Calculated properties

1. GeTe2 in I-42d, (101) surface, ending in half a plane of Te over Te and Ge: r²SCAN+rVV10 calculated Eg,surf 0.40 eV
2. BaCu3O4 in Cmmm, neutral Ba vacancy, Ba-rich: r2SCAN meta-GGA defect formation energy 6.70 eV
3. Ge0.881Ti0.119O2 in P42/mnm, random alloy: r2SCAN meta-GGA V/N 9.4 Å3/atom
4. AlN, Si_Al center: r2SCAN meta-GGA (+1/-1) thermodynamic transition level above the valence band edge 4.95 eV
5. CsSe3Te in No. 14, I_Se center, Wyckoff position 4e at (0.35, 0.01, 0.71): r²SCAN+rVV10 with HSE06 band edges (+1/-1) thermodynamic transition level above the valence band edge 0.42 eV, (+1/-1) thermodynamic transition level below the conduction band edge 0.89 eV
6. Sr2ZnPdO5 in Cmc21, Zn on Sr's site, site 4a at 0 0.1 0: r²SCAN with HSE06 band edges (+2/0) thermodynamic transition level above the valence band edge 0.32 eV, (+2/0) thermodynamic transition level below the conduction band edge 1.60 eV
7. Y0.9Sc0.1VO4 in No. 88, randomly mixed alloy: HSE06 hybrid DFT calculated VBM–CBM gap 4.30 eV
8. La4As2O3S6 in Iba2, (010) surface, ending in half a plane of O over LaS, from the bulk band edges: r2SCAN meta-GGA EA 3.21 eV
9. Ga2O4Zn in No. 74, (001) slab, terminated by a half layer of Ga2O4, with Ga beneath: r2SCAN meta-GGA outward displacement of the outermost O atoms relative to the slab centre 0.20 Å, outward displacement of the outermost Ga atoms relative to the slab centre -0.46 Å
10. Fe2Si in No. 189, (10-10) slab, Fe-terminated, with Si, Fe and Fe2Si beneath: r2SCAN meta-GGA direction-averaged surface stress (tensile positive) 2.9 N/m
11. As6Ca8Sr in No. 148, As_i center: r²SCAN+rVV10 with HSE06 band edges FWHM at room temperature of the luminescence from electron capture by a centre of charge 0 0.30 eV
12. CaIrO4 in P21, neutral O vacancy, site 2a at 0.35 0.71 0.8, O-rich: r2SCAN meta-GGA defect formation energy 1.79 eV
13. InAl3P4 in P-43m, P on In's site: r²SCAN with HSE06 band edges (+2/+1) thermodynamic transition level above the valence band edge 1.21 eV, (+2/+1) thermodynamic transition level below the conduction band edge 1.20 eV, (+1/0) thermodynamic transition level above the valence band edge 1.60 eV, (+1/0) thermodynamic transition level below the conduction band edge 0.81 eV, (0/-1) thermodynamic transition level above the valence band edge 2.15 eV, (0/-1) thermodynamic transition level below the conduction band edge 0.25 eV
14. AlAu4Mg in No. 12, (11-2) slab, AlAu4Mg-terminated, with AlAu4Mg beneath: r2SCAN meta-GGA surface formation energy 0.83 J/m2
15. BaMo3O10 in No. 14: r2SCAN meta-GGA hull distance 6 meV per atom, atomisation energy per atom 5.74 eV atom⁻¹, theoretical density 5.00 g cm⁻³
16. Ge5Te6 in No. 12, (131) slab, terminated by Ge3Te3 (out of Ge5Te6), with Ge5Te6 beneath: r²SCAN+rVV10 work function φ 4.83 eV